Calculated properties

Calculations on the S-Ba pair (SO–BaHf) in monoclinic HfO2 (charge -1, spin 1/2, on the O site with 3 Hf at a mean 2.08 Å, about C1 symmetry, nucleus: Hf with 6 O at 2.00 to 2.22 Å and 1 S at 2.51 Å, 2.51 Å from the atom with the most spin) with DFT-HSE06 (remark: this charge is never the stable one) yield an integrated spin magnetization in the atom's Voronoi volume of 0.004 electrons and an atomic d spin population ρd (PAW sphere) of 0.001 electrons.